{"formula": "fcc Cu (111) on top of monoclinic In₆S₇ (001)", "xc": "r2SCAN+rVV10", "remark": "this method failed a lab check: work of separation", "interface separation energy [J m-2]": 1.29}
{"formula": "body-centered cubic Li (111) on top of hexagonal ZrB₂ (0001), coincidence cell 4", "xc": "r2SCAN+rVV10", "interface separation energy [J m-2]": 4.48, "minimum atom–atom distance between film and substrate [Å]": 2.26, "work function of Li minus that of ZrB₂ [eV]": -3.27}
{"formula": "M-LiTa₃O₈ (110) contacted by 3C-Ag (110)", "xc": "r2SCAN+rVV10 with HSE06 band edges", "remark": "this method failed a lab check: a barrier's change between two metals on one substrate", "n-type SBH [eV]": 0.196, "p-type SBH [eV]": 4.71}
{"formula": "1L-MoₓW₁₋ₓTe₂ (x = 0.25)/1L-HfSeS", "xc": "r2SCAN+rVV10 with HSE06 band edges", "remark": "unreliable, as it has next to no gap; this method failed a lab check: barrier for holes", "valence band offset of HfSeS with respect to Mo₀.₂₅W₀.₇₅Te₂ [eV]": -1.23}
{"formula": "tetragonal LaOBr (001) on top of cubic Ge (110), coincidence cell 3", "xc": "r2SCAN+rVV10", "interface separation energy [J m-2]": 0.246, "minimum atom–atom distance between film and substrate [Å]": 3.21, "interface dipole barrier [eV]": -0.141}
{"formula": "La₃Sb on a-ZrO₂", "xc": "r2SCAN", "remark": "a learned potential made the glass; this method failed a lab check: effective work function on HfO₂", "gate electrode EWF [eV]": 3.52}
{"formula": "tetragonal BaCdPF", "sg": "P4/nmm", "xc": "HSE06", "remark": "or more", "largest eigenvalue of the HSE06 hole effective mass tensor [m_e]": 50}
{"formula": "F-43m ZnS(110) on I-42m Cu2HgGeS4(001), fit 2", "xc": "r2SCAN+rVV10", "interface separation energy [J m-2]": 0.383, "minimum atom–atom distance between film and substrate [Å]": 2.34, "interface dipole barrier [eV]": -0.392}
{"formula": "tetragonal PbF₄ (001) on top of rhombohedral LiCoO₂ (101̄4)", "xc": "r2SCAN+rVV10", "interface separation energy [J m-2]": 1.94, "minimum atom–atom distance between film and substrate [Å]": 1.80, "interface dipole barrier [eV]": 3.83}
{"formula": "MgₓZn₁₋ₓO (x = 0.25)/ZnO, pseudomorphic on In₀.₃₁₂₅Al₀.₆₈₇₅N(101̄0)", "xc": "HSE06 + spin-orbit coupling", "remark": "this method failed a lab check: barrier for holes", "valence band offset of Mg₀.₂₅Zn₀.₇₅O with respect to ZnO [eV]": -0.236}
{"formula": "WSSe on MoSe2", "xc": "r2SCAN+rVV10", "binding energy per unit area [meV/Å²]": 17.5, "interlayer separation [Å]": 3.54, "interfacial dipole step ΔV [eV]": -0.0316}
{"formula": "Pd (001) on top of GeO₂ (110) (rutile type)", "xc": "r2SCAN+rVV10", "interface spacing [Å]": 1.59}